With HSE06, we obtain for Ti2TaMoRh2 (P4mm) (remark: without LO-TO splitting) a top zone-centre optical mode of 275 1/cm.